Computed values

| compound | symmetry | system | theory | substitution energy [eV] |
|---|---|---|---|---|
| Th2GaH4 | I4/mcm | Si substituting for Ga, 1 in 6 | SevenNet-l3i5 (machine-learned potential) | -0.2 |